DFT results

When F migration by the interstitial mechanism in Ag [Fm-3m] (at the highest saddle for diffusion in three dimensions, F next to 4 Ag) is calculated with DFT (r2SCAN), the q_Bader(F) is -0.74 e and the V_Bader(F) is 9.9 Å3.